Simulation summary

When (CH3)2NNH2 adsorbed on the Rh(111) surface with 1.9 preadsorbed Cp ligands per nm² (lateral cell area: 1.57 nm²) is calculated with rev-vdW-DF2, the shortest interfacial N–Rh bond, adsorbate N to surface Rh is 2.22 Å, the d_C–N of the adsorbed species is 1.48 Å and the d(N–N) in the adsorbate is 1.46 Å.